DFT results

We ran HSE06 ΔSCF on r2SCAN+rVV10 geometries on a Ge atom (in C10H28GeO2SbSi2; bonded to 2 O and Sb, and to O of the surface) of the adsorbed product of the step O-Ge(OEt)3* + Sb(SiMe3)3 → O-Ge(OEt)2(Sb(SiMe3)2)* + SiMe3(OEt) (earlier: Ge(OEt)4 binds at O-H and loses OEt as EtOH) on OH-terminated α-cristobalite SiO2(101) bearing 4.9 single Si–OH groups per square nanometer (coverage 0.61 per nm²) (remark: not checked against measurements; a 3p hole stands in for the 3d one; the product may have lower forms; less sure, as electrons probably drifted into a level that the hole pulls down) and found that its core-level Ge 3d5/2 binding-energy shift (relative to Ge bonded to 4 O in gaseous Ge(OEt)4) is -0.16 eV.